formula  space group  functional  V/N [Å³ per atom]
Br7 Mn2 W1  C2/m  r2SCAN+U+rVV10  28.6